{"compound": "non-polar orthorhombic (Pbcn) HfO2 with La on 3.12% of the cation sites and V on 3.12% of the cation sites", "system": "stress-free, one quasi-random Hf30LaVO64 cell", "method": "r²SCAN+rVV10", "effective coordination number of O": 2.8, "average length of bonds to O [Å]": 2.068}
{"compound": "monoclinic P21/c Hf0.5Zr0.5O2 with 18.8% cation-site Ho doping and 4.69% of O sites vacant for charge compensation", "system": "no applied stress, one SQS realization with cell contents Hf13Zr13Ho6O61", "method": "r²SCAN+rVV10", "effective coordination number of O": 3.3, "average length of bonds to O [Å]": 2.144}
{"compound": "Al/H co-doped o-Hf0.5Zr0.5O2 (nonpolar Pbcn, Al on 6.25% of cation sites, H on 3.12% of anion sites)", "system": "no applied stress, one SQS realization with cell contents Hf15Zr15Al2O62H2", "method": "r²SCAN+rVV10", "effective coordination number of O": 2.9, "average length of bonds to O [Å]": 2.068, "effective coordination number of H": 2.9, "average length of bonds to H [Å]": 2.206}
{"compound": "antipolar orthorhombic (Pbca) Hf0.25Zr0.75O2 with Ti on 6.25% of the cation sites", "system": "stress-free, one quasi-random Zr23Hf7Ti2O64 cell", "method": "r²SCAN+rVV10", "effective coordination number of O": 3.4, "average length of bonds to O [Å]": 2.133}